First-principles data

r²SCAN predicts that V<sub>2</sub>PdAgS<sub>4</sub> in P-3m1 has a density of states within about 0.4 eV of the Fermi level of 0.412 states/eV per atom.
DFT-LDA predicts that Ba<sub>4</sub>MgCd<sub>3</sub> in Im-3m has a density of states within about 0.4 eV of the Fermi level of 0.844 states/eV per atom.
r²SCAN predicts that BaScSi in P4/nmm has a density of states within about 0.4 eV of the Fermi level of 0.776 states/eV per atom.
r²SCAN predicts that neutral antisite Mo on the Al sublattice in Ti<sub>3</sub>MoAl<sub>2</sub> in P-3m1 (cell size N<sub>atoms</sub> = 54) has a density of states within about 0.4 eV of the Fermi level of 0.525 states/eV per atom.
TM predicts that a neutral vacant Hf site (site 2 of 3) in Hf<sub>5</sub>In<sub>3</sub> in Cmmm (cell size N<sub>atoms</sub> = 32) has a density of states within about 0.4 eV of the Fermi level of 0.872 states/eV per atom.
GGA-PBEsol predicts that TiS<sub>2</sub> in P4<sub>2</sub>/mnm has a density of states within about 0.4 eV of the Fermi level of 0.220 states/eV per atom, an elastic constant C11 of 80.60 GPa, an elastic constant C12 of 132.9 GPa, an elastic constant C13 of 63.15 GPa, an elastic constant C33 of 149.7 GPa and an elastic constant C44 of 49.51 GPa.
HSE predicts that Ge<sub>3</sub>Si<sub>2</sub>C in P3m1 has a density of states within about 0.4 eV of the Fermi level of 0.057 states/eV per atom.
HSE predicts that Ni on the Zn site in LaPt<sub>2</sub>Zn<sub>3</sub> in P6/mmm (sublattice concentration 1/18) has a density of states within about 0.4 eV of the Fermi level of 0.351 states/eV per atom.
GGA-PBEsol gives Co on the Ru site in TaRuCu<sub>2</sub> in I4/mmm (sublattice concentration 1/9) a density of states within about 0.4 eV of the Fermi level of 0.379 states/eV per atom.
r²SCAN gives Mg<sub>2</sub>Cu<sub>3</sub>Ge in P6<sub>3</sub>/mmc a density of states within about 0.4 eV of the Fermi level of 0.202 states/eV per atom.
DFT-LDA predicts that MgZrGa<sub>2</sub> in P4/mmm has a density of states within about 0.4 eV of the Fermi level of 0.333 states/eV per atom.
r²SCAN gives Ga on the Zn site (site 2 of 4) in Mg<sub>3</sub>AuZn<sub>8</sub> in R3m (doped with 3.12% gallium) a density of states within about 0.4 eV of the Fermi level of 0.249 states/eV per atom.
HSE predicts that Te on the Ti site in CaTi<sub>2</sub>O<sub>4</sub> in Cmcm (sublattice concentration 1/12) (remark: doubtful: the cell isn't fully relaxed) has a density of states within about 0.4 eV of the Fermi level of 0.056 states/eV per atom.
rev-vdW-DF2 gives niobium at the molybdenum position (site 2 of 2) in TaMo2ReSe8 in Pmm2 (1 in 4) a density of states within about 0.4 eV of the Fermi level of 0.365 states/eV per atom, a net spin moment of the cell of 0.001 μB and a largest spin moment on one atom of 0.000 μB.
r²SCAN gives Al on the Ga site in Ca<sub>3</sub>Ag<sub>3</sub>Ga in P-1 (sublattice concentration 1/4) a density of states within about 0.4 eV of the Fermi level of 0.552 states/eV per atom.
GGA-PBEsol predicts that Ni substituting for Al in Fe2CoAl4 in I4/mmm (1 in 16) (remark: doubtful: the average over energy may be far from the value at the Fermi level itself, and can even change the other way) has a density of states within about 0.4 eV of the Fermi level of 0.935 states/eV per atom.
r²SCAN+rVV10 predicts that NbNi2Si2 in I4/mmm has a density of states within about 0.4 eV of the Fermi level of 0.546 states/eV per atom.
rev-vdW-DF2 predicts that V<sub>2</sub>Cr<sub>3</sub> in I4/mmm has a density of states within about 0.4 eV of the Fermi level of 0.775 states/eV per atom.
mBEEF gives a neutral Ti-on-Zr antisite in ZrTiSe4 in C2/m (36-atom cell) a density of states within about 0.4 eV of the Fermi level of 0.160 states/eV per atom.
GGA-PBEsol gives a neutral Hg vacancy in HgBa2CuO4 in P4/mmm (32-atom cell) a density of states within about 0.4 eV of the Fermi level of 0.283 states/eV per atom.
DFT-LDA predicts that Al<sub>3</sub>B<sub>4</sub>N<sub>6</sub>As in R3m has a density of states within about 0.4 eV of the Fermi level of 0.056 states/eV per atom.
r²SCAN gives Ti<sub>5</sub>GeSi<sub>2</sub> in Ama2 a density of states within about 0.4 eV of the Fermi level of 0.646 states/eV per atom.
GGA-PBEsol predicts that neutral antisite Mn on the Ga sublattice in WMn<sub>2</sub>Ga in Fm-3m (cell size N<sub>atoms</sub> = 32) has a density of states within about 0.4 eV of the Fermi level of 0.835 states/eV per atom, a spin polarisation near the Fermi level of -25.24 %, a net spin moment of the cell of 7.84 μB and a largest spin moment on one atom of 1.514 μB.
HSE gives Be on the Pd site in B2 PdIn (sublattice concentration 1/16) a density of states within about 0.4 eV of the Fermi level of 0.269 states/eV per atom.
HSE03+SOC gives Rh on the Si site (6-fold site) in Pt<sub>2</sub>Si<sub>3</sub> in P6<sub>3</sub>/mmc (doped with 16.7% rhodium) a density of states within about 0.4 eV of the Fermi level of 0.325 states/eV per atom.
SOGGA predicts that Zr<sub>6</sub>RuTe<sub>2</sub> in P31m has a density of states within about 0.4 eV of the Fermi level of 0.814 states/eV per atom.
HSEsol gives LaLu<sub>3</sub>Co<sub>2</sub>Sn<sub>5</sub> in Cm a density of states within about 0.4 eV of the Fermi level of 0.387 states/eV per atom and an energy of mixing from Lu4Co2Sn5 and La4Co2Sn5 in the C2/m structure of -5.086 meV/atom.
DFT-LDA gives W on the vanadium site in Y<sub>2</sub>VIr<sub>3</sub> in R-3m (sublattice concentration 1/4) a density of states within about 0.4 eV of the Fermi level of 0.591 states/eV per atom.
r²SCAN+SOC gives a neutral vacant W site (site 1 of 2) in Ta<sub>2</sub>W<sub>2</sub>MoSi<sub>10</sub> in Fmm2 (cell size N<sub>atoms</sub> = 45) a density of states within about 0.4 eV of the Fermi level of 0.251 states/eV per atom.
rev-vdW-DF2 predicts that neutral antisite Al on the Cu sublattice (site 2 of 2) in Ti<sub>2</sub>RhPtCu<sub>2</sub>Al<sub>2</sub> in P-4m2 (cell size N<sub>atoms</sub> = 32) has a density of states within about 0.4 eV of the Fermi level of 0.499 states/eV per atom.
r²SCAN+SOC gives Hf on the Ca site (site 2 of 3) in SrCa<sub>5</sub>Mg<sub>4</sub> in P4/mmm (sublattice concentration 1/20) a density of states within about 0.4 eV of the Fermi level of 0.890 states/eV per atom.
r²SCAN gives BaMg<sub>2</sub>AgIn in I4mm a density of states within about 0.4 eV of the Fermi level of 0.690 states/eV per atom.